Calculated properties

Task: estimate the DFT-r2SCAN result for ZrTe4 in I41/amd.
Answer: density ρ 6.37 g/cc, signed distance to the hull of all other phases (positive above) 215 meV per atom, cohesive energy 3.42 eV per atom and N(E_F) 0.61 per eV per atom

Q: What does DFT-r2SCAN give for Mg2TaN3 in Cmc21?
A: The density ρ is 5.70 g/cc, the signed distance to the hull of all other phases (positive above) is 53 meV per atom and the cohesive energy is 5.56 eV per atom.

Task: estimate the DFT-r2SCAN result for BaNb2O6 in Pbam.
Answer: density ρ 5.57 g/cc, signed distance to the hull of all other phases (positive above) -51 meV per atom and cohesive energy 6.67 eV per atom
Experiment gives BaNb2O6 (orthorhombic) a density of 5.44 g/cm³ (298 K).

Task: estimate the r2SCAN+rVV10 result for inverse spinel MgIn2S4 in Imma.
Answer: density ρ 4.12 g/cc, signed distance to the hull of all other phases (positive above) -7 meV per atom and cohesive energy 3.83 eV per atom
Experimentally, MgIn2S4 (spinel, Fd-3m) has a density of 4.132 g/cm³ (X-ray density).

Q: What does r2SCAN+U give for CaV13O18 in P1?
A: The density ρ is 4.80 g/cc and the signed distance to the hull of all other phases (positive above) is 27 meV per atom.

Task: estimate the DFT-r2SCAN result for NaPb7 in Fm-3m.
Answer: density ρ 10.09 g/cc, signed distance to the hull of all other phases (positive above) 0 meV per atom, cohesive energy 2.68 eV per atom and N(E_F) 0.43 per eV per atom

Task: estimate the DFT-r2SCAN result for TiTa5C5 in C2/m.
Answer: density ρ 13.04 g/cc, signed distance to the hull of all other phases (positive above) 24 meV per atom, cohesive energy 8.23 eV per atom and N(E_F) 0.30 per eV per atom

Task: estimate the DFT-PBEsol result for Bi24V2O41 in P222.
Answer: density ρ 9.01 g/cc and signed distance to the hull of all other phases (positive above) 2 meV per atom